{"compound": "HP3-SiS2", "method": "TM", "formation energy [eV per atom]": -0.75, "lab value": "SiS2 (Ibam): formation enthalpy -250.6 kJ/mol (298 K)"}
{"compound": "Mg2Ni3As", "space_group": "R-3m", "method": "MACE-MPA-0 (machine-learned potential)", "formation energy [eV per atom]": -0.37}
{"compound": "NbRh", "space_group": "Pm-3m", "method": "RPA@PBEsol", "remark": "doubtful: it includes the strain energy of another functional's geometry", "formation energy [eV per atom]": -0.21}
{"compound": "Nb3Pt2", "space_group": "I4/mmm", "method": "LDA", "remark": "doubtful: it includes the strain energy of another functional's geometry", "formation energy [eV per atom]": -0.53}
{"compound": "Cs2Pb2I2Cl3Br", "space_group": "Amm2", "method": "PBEsol", "formation energy [eV per atom]": -1.41}
{"compound": "Zr4BN3", "space_group": "Pm-3m", "method": "LDA", "formation energy [eV per atom]": -1.83}
{"compound": "Na2CdHfSe2Te2", "space_group": "Fmm2", "method": "r2SCAN", "formation energy [eV per atom]": -1.01}
{"compound": "AlFeB2O6", "space_group": "R-3", "method": "r2SCAN", "remark": "not the ground state", "formation energy [eV per atom]": -2.53}
{"compound": "SrLaAg2Si2", "space_group": "P-3m1", "method": "r2SCAN+SOC", "formation energy [eV per atom]": -0.51}
{"compound": "In4AlP4Bi", "space_group": "Imm2", "method": "BEEF-vdW", "remark": "doubtful: it includes the strain energy of another functional's geometry", "formation energy [eV per atom]": -0.17}
{"compound": "In3GaPSb3", "space_group": "Pm", "method": "r2SCAN", "formation energy [eV per atom]": -0.22}
{"compound": "V3W5", "space_group": "P4/mmm", "method": "MACE-MPA-0 (machine-learned potential)", "formation energy [eV per atom]": -0.09}
{"compound": "BaSr2CdTe4", "space_group": "P2/m", "method": "r2SCAN", "formation energy [eV per atom]": -1.57}
{"compound": "PbTa2O6", "space_group": "C2/m", "method": "r2SCAN", "formation energy [eV per atom]": -2.72}
{"compound": "Nb6GaBi", "space_group": "Pm-3", "method": "vdW-DF3-opt1", "formation energy [eV per atom]": -0.06}
{"compound": "Ba2CrNbS6", "space_group": "Fm-3m", "method": "rev-vdW-DF2", "remark": "not the ground state; doubtful: it includes the strain energy of another functional's geometry", "formation energy [eV per atom]": -1.48}
{"compound": "LiBaInBi2", "space_group": "I-4m2", "method": "r2SCAN", "formation energy [eV per atom]": -0.73}
{"compound": "ZrNb2CN2", "space_group": "Imm2", "method": "r2SCAN+rVV10", "formation energy [eV per atom]": -1.30}
{"compound": "Sn3InO", "space_group": "Pm-3m", "method": "PBEsol", "formation energy [eV per atom]": -0.31}
{"compound": "BaGaPO", "space_group": "P3m1", "method": "mBEEF", "formation energy [eV per atom]": -1.73}
{"compound": "Mg2YNi2", "space_group": "I4/mmm", "method": "PBEsol", "formation energy [eV per atom]": -0.18}
{"compound": "Pd2Pt2Al", "space_group": "C2/m", "method": "optB88-vdW", "remark": "doubtful: it includes the strain energy of another functional's geometry", "formation energy [eV per atom]": -0.48}
{"compound": "Cu2As", "space_group": "P4/nmm", "method": "r2SCAN", "formation energy [eV per atom]": 0.01}
{"compound": "GaSiO3", "space_group": "P-31m", "method": "HSE06", "remark": "doubtful: it includes the strain energy of another functional's geometry", "formation energy [eV per atom]": -2.37}